Calculated properties

Task: estimate the PBE0 result for BeO (space group Pm-3n).
Answer: calculated band gap 7.82 eV
Experimentally, BeO (P63mc) has a band gap of 10.6 eV.